First-principles data

Crystal, Symmetry, Theory, Difference between the lowest direct and fundamental band gaps (E_dir − E_g) in DD-r2SCANH [eV]
matlockite (lead chlorofluoride), P4/nmm, DD-r²SCANH with spin-orbit coupling, 0.06
Zn(NO3)2 (zinc nitrate), R3, DD-r²SCANH with spin-orbit coupling, 0.19
Cs2KSbCl6, Fm-3m, DD-r²SCANH with spin-orbit coupling, 0.00
NaIOF2, Cmc21, DD-r²SCANH with spin-orbit coupling, 0.10
ThNBr, P4/nmm, DD-r²SCANH with spin-orbit coupling, 0.05
KAu(BrO3)4, P1, DD-r²SCANH with spin-orbit coupling, 0.02
Li2BiSbO6, C2, DD-r²SCANH with spin-orbit coupling, 0.08
anti-K2NiF4-type Ca4Bi2O, -, DD-r²SCANH with spin-orbit coupling, 0.32
Mg3WO6, R3, DD-r²SCANH with spin-orbit coupling, 0.14
Rb4Bi2O5, P21/m, DD-r²SCANH with spin-orbit coupling, 0.06
orthorhombic GeS2, Fdd2, DD-r²SCANH with spin-orbit coupling, 0.07
PbZrS3, Pnma, DD-r²SCANH with spin-orbit coupling, 0.18
AgMoO2(AsO4), P21/c, DD-r²SCANH with spin-orbit coupling, 0.07
RbAsSe2, P-1, DD-r²SCANH with spin-orbit coupling, 0.20
TlF, Fm-3m, DD-r²SCANH with spin-orbit coupling, 0.00
Cs2AgGeCl5, Ima2, DD-r²SCANH with spin-orbit coupling, 0.09
MgTeO4, Cmmm, DD-r²SCANH with spin-orbit coupling, 0.00
PbZrO3, R3c, DD-r²SCANH with spin-orbit coupling, 0.00
ScOI (scandium oxyiodide), Pmmn, DD-r²SCANH with spin-orbit coupling, 0.00
pyrite-type zinc diselenide, Pa-3, DD-r²SCANH with spin-orbit coupling, 0.16
IrPS, P213, DD-r²SCANH with spin-orbit coupling, 0.54
Cs2Al2As2O7, Imm2, DD-r²SCANH with spin-orbit coupling, 0.11
LiBa2(BO3)F2, Pmc21, DD-r²SCANH with spin-orbit coupling, 0.00
TlClO2, Cmcm, DD-r²SCANH with spin-orbit coupling, 0.86